## zinc-blende GaP (F-43m), Pt on Ga's site, charge -2, spin 1/2, about Cs symmetry, nucleus: P with 3 Ga at 2.31 to 2.32 Å and 1 Pt at 2.33 Å, 2.33 Å from the atom with the most spin
HSE06 results
remark: the isotropic part lacks core polarization
smallest-magnitude principal value of the ³¹P hyperfine tensor: -5.28 MHz
intermediate-magnitude principal value of the ³¹P hyperfine tensor: -18.4 MHz
³¹P principal hyperfine coupling constant (largest in magnitude): -20.2 MHz